Calculated properties

LAK ΔSCF on r2SCAN geometries predicts that a Zn atom (with a share of the trapped electrons; neighbours O at 1.95, 1.95 and 2.25 Å; nearest metal Zn at 2.35 Å; 2.14 Å from the defect) at an O vacancy holding one H (charge -1; as H on metal; the missing O was bonded to 1 In and 3 Zn; nearest metals Zn at 1.9 Å, Zn at 2.0 Å, Zn at 2.1 Å, In at 2.6 Å and Zn at 3.1 Å) in amorphous indium zinc oxide with an atomic In:Zn ratio of 1:5 (remark: not checked against measurements; a learned potential made the glass; metals trap two of the electrons, and in HSE06 such forms are almost never as stable as charge +1; without the cell's charged background, about 0.2 eV higher per unit of positive charge) has a Zn 2p BE shift vs. mean Zn BE of the defect-free film of 0.24 eV.

LAK ΔSCF on r2SCAN geometries gives a Zn atom (neighbours O at 1.93, 1.99, 1.99 and 2.06 Å; nearest metal Zn at 2.92 Å; 2.44 Å from the defect) at interstitial H (charge +1; as a hydroxyl; nearest metals Zn at 2.4 Å, Zn at 2.6 Å, In at 2.7 Å, In at 2.9 Å and In at 2.9 Å) in amorphous indium zinc oxide with an atomic In:Zn ratio of 2:1 (remark: not checked against measurements; a learned potential made the glass; without the cell's charged background, about 0.2 eV higher per unit of positive charge) a Zn 2p BE shift vs. mean Zn BE of the defect-free film of 0.76 eV.